DFT results

Compound	Symmetry	Theory	Result
NaSn(HPO$_4$)F	P2$_1$/c	r²SCAN+rVV10	bulk modulus 37 GPa
BaS$_4$O$_{13}$	C2/c	DFT (r2SCAN)	magnetic moment 0.00 μB per atom